Within DFT-PBEsol, GaAl4N5 (Immm, no. 71) (under 6 GPa) (remark: without LO-TO splitting) is found to have a highest Γ-point phonon frequency of 789 cm-1.

Al4PAs3 (Amm2) was studied in SCAN0, where its theoretical band gap equals 2.84 eV.

Within DFT-HSE06, KSeO2F (P21/m, no. 11) (+0.8% [100] uniaxial strain) is found to have a volume of 19.5 Å3/atom.

Within GLLB-SC, CsKBe2Br6 (Cm, no. 8) is found to have a theoretical band gap of 8.13 eV.

AgIn5 (P4/mmm, no. 123) was studied in DFT-HSE06, where its volume equals 24.8 Å3/atom.

Sn3PO4F3 (R3, no. 146) was studied in vdW-DF2, where its E_form equals -2.25 eV per atom.

CdTiSO6 (P312, no. 149) was studied in B3LYP, where its minimum optical phonon frequency ω_min at the Γ point (imaginary modes negative) equals 93.23 cm-1.

Within PET-MAD-S 1.6 (machine-learned potential), CaZnSn (P63mc, no. 186) (under 0.5 GPa) (remark: without LO-TO splitting) is found to have a highest Γ-point phonon frequency of 222 cm-1.

Al3InS6 (R3, no. 146) (with the lattice vectors of Sc3InS6) was studied in evGW@r2SCAN, where its theoretical band gap equals 2.24 eV.

Cr2P2O7 (C2/m) was studied in optB88-vdW+U+SOC (remark: not the ground state), where its largest single-site spin moment (m_max) equals 3.746 μ_B and its maximum magnitude of the site-projected orbital moment equals 0.014 μ_B.

TaCo2P2 (P-3m1) was studied in DFT-PBEsol, where its volume equals 12.8 Å3/atom.

Within DFT-PBEsol, Zn2As3Br (C2/c, no. 15) is found to have a volume of 22.0 Å3/atom.

Within HSE03, La3PdAl3Si2 (P-62m, no. 189) is found to have a DOS within ~0.2 eV of EF of 0.437 states/eV per atom.

VAu5 (P2/m, no. 10) was studied in DFT-r2SCAN, where its net spin moment equals 0.00 μ_B/atom.

Within DFT-r2SCAN, Ni3PtN (Pm-3m, no. 221) (remark: doubtful; without LO-TO splitting) is found to have a highest Γ-point phonon frequency of 399 cm-1.

Within DFT-r2SCAN, RbMgAuSe2 (P2/c, no. 13) (with the lattice vectors of KMgAuSe2) is found to have a minimum optical phonon frequency ω_min at the Γ point (imaginary modes negative) of 24.06 cm-1, a ⟨ε∞⟩ of 4.679 and a zero-frequency electronic refractive index (directional average) of 2.163.

AgCuSb (F-43m, no. 216) was studied in DFT (LDA), where its DOS within ~0.2 eV of EF equals 0.316 states/eV per atom, its mean magnitude of the group velocity on the Fermi surface equals 10.45 10⁵ m/s, its Hill-averaged shear modulus GH equals 27.02 GPa, its polycrystalline Young's modulus (Hill) equals 74.53 GPa, its second-order elastic constant C11 equals 134.3 GPa and its second-order elastic constant C12 equals 87.24 GPa.

Within PET-OMat-S (machine-learned potential), InScAl2Sb4 (I-4, no. 82) is found to have a bulk modulus of 43 GPa.

ScZrRuPt (F-43m, no. 216) ((001)-plane biaxial strain: +2%, cell clamped out of plane) was studied in DFT-r2SCAN, where its theoretical band gap equals 0.00 eV.

Within DFT-PBEsol, ScHf3Zr2 (P-62m) is found to have a minimum optical phonon frequency ω_min at the Γ point (imaginary modes negative) of 95.66 cm-1.

chalcopyrite CdGeAs2 (+3% [110] uniaxial strain) was studied in DFT-PBEsol, where its ΔE vs. the undeformed cell equals 5.024 meV atom⁻¹ and its uniaxial stress (tension positive) equals 2.107 GPa.

Within r2SCAN+rVV10, Ta2CN (P3m1, no. 156) (-3% equibiaxial strain in (0001)) is found to have a DOS within ~0.2 eV of EF of 0.514 states/eV per atom, a mean magnitude of the group velocity on the Fermi surface of 3.971 10⁵ m/s, a ΔE vs. the undeformed cell of 24.16 meV atom⁻¹ and a mean in-plane stress σ∥ (positive = tensile) of -10.18 GPa.

Hf2CSb (P63/mmc, no. 194) was studied in SevenNet-l3i5 (machine-learned potential) (remark: doubtful: it relaxed to a cell whose proportions differ from the given one's by over 8%), where its Hill-averaged shear modulus GH equals 49.25 GPa, its polycrystalline Young's modulus (Hill) equals 131.9 GPa, its second-order elastic constant C11 equals 204.5 GPa, its second-order elastic constant C12 equals 95.80 GPa, its second-order elastic constant C13 equals 104.5 GPa and its second-order elastic constant C33 equals 211.4 GPa.

Within MGGAC, K2NaPO4 (I-4, no. 82) (with the lattice vectors of K2NaSbO4) is found to have a theoretical minimum direct band gap of 4.514 eV.